Mo3Te2Se7Br10 (P-1) by r2SCAN+rVV10 -> average Bader charge of Mo 1.13 e, average Bader charge of Te 1.13 e, average Bader charge of Se -0.20 e, average Bader charge of Br -0.42 e
tetragonal CeYBiO2 (I4mm) by r²SCAN -> average Bader charge of Ce 1.97 e, average Bader charge of Y 2.08 e, average Bader charge of Bi -1.29 e, average Bader charge of O -1.38 e
BaNi2Al5 (Immm) by r²SCAN -> average Bader charge of Ba 1.13 e, average Bader charge of Ni -3.37 e, average Bader charge of Al 1.12 e
SnTa2O6 (C2/c) by r²SCAN -> average Bader charge of Sn 1.51 e, average Bader charge of Ta 3.03 e, average Bader charge of O -1.26 e
monoclinic Y3Zn4Si2 (C2/m) by r²SCAN -> average Bader charge of Y 1.65 e, average Bader charge of Zn -0.58 e, average Bader charge of Si -1.31 e
tetragonal La6AgIn (I4/mmm) by r²SCAN -> average Bader charge of La 0.44 e, average Bader charge of Ag -1.23 e, average Bader charge of In -1.43 e
fluoro-tremolite Ca2Mg5Si8O22F2 by r²SCAN -> average Bader charge of Ca 1.64 e, average Bader charge of Mg 1.77 e, average Bader charge of Si 3.33 e, average Bader charge of O -1.68 e, average Bader charge of F -0.91 e
monoclinic C12H14BiBr5N2 (P21/c) by r2SCAN+rVV10 -> average Bader charge of N -1.35 e, average Bader charge of H 0.12 e, average Bader charge of Bi 1.54 e, average Bader charge of C 0.22 e, average Bader charge of Br -0.63 e
orthorhombic Zr3Zn3Al (Imm2) by r²SCAN -> average Bader charge of Zr 1.12 e, average Bader charge of Zn -1.18 e, average Bader charge of Al 0.20 e
orthorhombic La4Pd3Cu (Pmm2) by r²SCAN -> average Bader charge of La 1.33 e, average Bader charge of Pd -1.42 e, average Bader charge of Cu -1.08 e
monoclinic C10H19N2O4P (P21) by r2SCAN+rVV10 -> average Bader charge of C 0.42 e, average Bader charge of H 0.04 e, average Bader charge of P 3.50 e, average Bader charge of O -1.29 e, average Bader charge of N -1.62 e
rhombohedral Y2NbRh3 (R-3m) by r²SCAN -> average Bader charge of Y 1.61 e, average Bader charge of Nb 0.74 e, average Bader charge of Rh -1.32 e
trigonal Rb2Pb2BiSb (P3m1) by r2SCAN+rVV10 -> average Bader charge of Rb 0.72 e, average Bader charge of Pb -0.05 e, average Bader charge of Bi -0.63 e, average Bader charge of Sb -0.72 e
CePuO5 (C2/c) by r2SCAN+U -> average Bader charge of Ce 2.47 e, average Bader charge of Pu 2.75 e, average Bader charge of O -1.04 e
orthorhombic PtSn4 (Ccce) by r²SCAN -> average Bader charge of Pt -1.28 e, average Bader charge of Sn 0.32 e
orthorhombic Li(NH3)I (Cmc21) by r2SCAN+rVV10 -> average Bader charge of Li 0.89 e, average Bader charge of N -1.23 e, average Bader charge of H 0.39 e, average Bader charge of I -0.84 e